rock-salt SrS in Fm-3m by DFT-r2SCAN → cell parameter a 6.043 Å [measured: a = 6.02 Å (298 K)]
BeK4P2 in #166, P-site Ge, sublattice concentration 1/14 by DFT-r2SCAN → cell parameter a 5.586 Å, lattice parameter c 25.31 Å, d_avg (doped site to nearest atom) 2.157 Å, relative change in volume per atom 1.200 %
Zr5Ge4 in #193 by DFT-r2SCAN → cell parameter a 8.328 Å, lattice parameter c 5.717 Å
Bi3ScO6 in #14, Bi-site Pb (6-fold site), sublattice concentration 1/12 by DFT-HSE06 → cell parameter a 5.664 Å, unit cell dimension b 6.198 Å, lattice parameter c 9.967 Å, mean distance between the dopant and its 6 nearest neighbours 2.380 Å, relative change in volume per atom -0.210 %
Ag5Te2Se in #15 by DFT-r2SCAN → cell parameter a 4.637 Å, unit cell dimension b 13.69 Å, lattice parameter c 13.21 Å, calculated density 6.921 g/cm³, average nearest-neighbor distance 2.658 Å, angle β between the conventional lattice vectors a and c 90.76 deg
Sc6Au5Ga in Cmmm by DFT-r2SCAN → cell parameter a 4.740 Å, unit cell dimension b 14.35 Å, lattice parameter c 6.818 Å, calculated density 9.485 g/cm³, average nearest-neighbor distance 2.857 Å, shortest interatomic distance 2.804 Å
Sc2SbTe in P63/mmc by DFT-r2SCAN → cell parameter a 4.149 Å, lattice parameter c 13.71 Å, calculated density 5.513 g/cm³, average nearest-neighbor distance 2.916 Å, shortest interatomic distance 2.886 Å
ZnMn2C in #194 by DFT-r2SCAN → cell parameter a 2.864 Å, lattice parameter c 12.73 Å